Computed values

Formula  Symmetry  Theory  Cell volume per atom [A^3/atom]
tetragonal LuAcSi  No. 139  r2SCAN+rVV10  29